First-principles data

1. KLi<sub>2</sub>Sb in Fm-3m, cubic: HSE06 theoretical min. direct gap 2.38 eV, theoretical band-gap energy (incl. SOC) 1.82 eV